First-principles data

[r2SCAN ΔSCF on r2SCAN+rVV10 geometries] bare NiSi(010), in the setting Pnma, whose b is the shortest axis, C atom (bonded to 3 H and N; C-N 1.45 Å; one of 8 alike) of intact adsorbed Ta(NMe2)5, coverage 0.44 per nm² (remark: not checked against measurements; the thin slab distorts; the surface is metastable, as it has a lower form; at best metastable, as a reacted form is lower; the hole is probably overscreened in this small cell; a charge-transfer final state, so the main line may lie higher): C 1s BE shift (adsorbate-free surface WF added, ref. C bonded to 3 H and N in PDMAT gas) = 0.93 eV, final-state (screening) part of the C 1s shift (relative to C bonded to 3 H and N in gaseous Ta(NMe2)5, after adding the adsorbate-free surface's work function) = -1.22 eV
[r2SCAN ΔSCF on r2SCAN+rVV10 geometries] (101) surface of α-cristobalite SiO2 with a single-silanol density of 4.9 nm⁻², C atom (in a molecule with no bond to the surface; bonded to 3 H and C; one of 4 alike) of intact adsorbed Pd(acac)2, coverage 0.61 per nm² (remark: not checked against measurements): core-level C 1s binding-energy shift (relative to C bonded to 3 H and C in gaseous Pd(acac)2) = 0.15 eV, initial-state part of the C 1s shift (relative to C bonded to 3 H and C in gaseous Pd(acac)2) = 0.71 eV, final-state (screening) part of the C 1s shift (relative to C bonded to 3 H and C in gaseous Pd(acac)2) = -0.56 eV
[r2SCAN ΔSCF] 4H-silicon carbide, Si-on-C antisite defect paired with a vanadium-on-Si substitution, 4H polytype, charge +1, on the C site with 4 Si at 1.89 Å and the Si site with 4 C at 1.88 to 1.89 Å, atom: C with 3 Si at 1.88 to 1.91 Å and 1 V at 1.91 Å, 1.9 Å from the defect (remark: such values missed their lab check): C 1s binding energy shift with respect to the corresponding site in the pristine bulk = 0.27 eV, C 1s core-level shift with respect to the site-averaged pristine bulk value = 0.24 eV, initial-state component of the carbon 1s XPS chemical shift, referenced to the same crystallographic site in the defect-free host = 0.65 eV, final-state term of the C 1s CLS (referenced to the equivalent site in the defect-free bulk) = -0.38 eV
[PBEsol ΔSCF on r2SCAN+rVV10 geometries] HfO2(-111) (monoclinic, fluorinated, F coverage 18.3 nm⁻²), C atom (bonded to H, 2 C and Mg; C-C 1.39 to 1.49 Å, C-Mg 2.28 Å) of intact adsorbed MgCp2, coverage 0.76 per nm² (remark: not checked against measurements; the surface is metastable, as it has a lower form; partly dissociated, with a bond stretched by over 18%; a bond of the surface opens): chemical shift of the C 1s binding energy against C with H, 2 C and Mg neighbours in magnesocene vapour = 0.95 eV
[r2SCAN ΔSCF on r2SCAN+rVV10 geometries] bare Cu(111), C atom (bonded to 3 H and Si; one of 3 alike) of intact adsorbed SiMe3(NH2), coverage 1.14 per nm² (remark: not checked against measurements; the hole is probably overscreened in this small cell): core-level C 1s binding-energy shift (relative to C bonded to 3 H and Si in gaseous SiMe3(NH2), after adding the adsorbate-free surface's work function) = -0.55 eV, final-state (screening) part of the C 1s shift (relative to C bonded to 3 H and Si in gaseous SiMe3(NH2), after adding the adsorbate-free surface's work function) = -1.93 eV
[r2SCAN ΔSCF on r2SCAN+rVV10 geometries] Si0.5Ge0.5(100) surface with OH bound to the Si atom and H to the Ge atom of each dimer, on alternating sides of the row, C atom (in C2H5; bonded to 2 H and C, and to Si of the surface) of reacted AlEt3 (split into C4H11AlO (with OH from the slab, with no bond to the surface) and C2H5 (on Si)), coverage 0.82 per nm² (remark: not checked against measurements; one random arrangement of the alloy; other products may be lower): C 1s CLS (ref. C bonded to 2 H, C and Al in AlEt3 gas) = -0.59 eV, initial-state effect on the C 1s BE shift, referenced to C with 2 H, C and Al neighbours in gas-phase triethylaluminium = 1.33 eV, ΔBE_FS of C 1s relative to C bonded to 2 H, C and Al in gaseous TEAl = -1.92 eV
[PBEsol ΔSCF on r2SCAN+rVV10 geometries] hydroxylated α-Al2O3(0001), with 15.3 bridging OH per nm², C atom (in C4H10AlO2; bonded to 3 H and C; one of 2 alike) of the adsorbed product of the step O-AlMe(OiPr)* + H2O2 → O-Al(OMe)(OiPr)* + H2O (earlier: AlMe2(OiPr) monomer binds at O-H and loses Me as CH4), coverage 0.73 per nm² (remark: not checked against measurements; the product may have lower forms): C 1s core-level shift (CLS) referenced to the C atom with 3 H and one C as neighbors in an isolated AlMe2(OiPr) molecule = -1.41 eV
[r2SCAN ΔSCF on r2SCAN+rVV10 geometries] bare TiN(100) surface, C atom (bonded to O and Co, and to Ti of the surface; one of 2 alike) of intact adsorbed CoCp(CO)2, coverage 0.86 per nm² (remark: not checked against measurements; partly dissociated, with a bond stretched by over 18%): C 1s binding energy shift vs. C bound to O and Co in gaseous CpCo(CO)2 (adsorbate-free surface's work function added) = -4.11 eV, initial-state part of the C 1s shift (relative to C bonded to O and Co in gaseous CoCp(CO)2, after adding the adsorbate-free surface's work function) = -1.30 eV, final-state (screening) part of the C 1s shift (relative to C bonded to O and Co in gaseous CoCp(CO)2, after adding the adsorbate-free surface's work function) = -2.81 eV